Si(001)-(2×1)-H surface, reaction GeH4(g) + H* → GeH3* + H2(g) (exchange with a surface group; the molecule's Ge atom gives one of its own H atoms to the leaving group, and takes the surface's) at a surface Ge atom next to Ge, surface supercell of 2.36 nm² / r2SCAN+rVV10 / length of the new Ge-Ge bond in the product 2.41 Å / length of the new Ge-H bond in the product 1.53 Å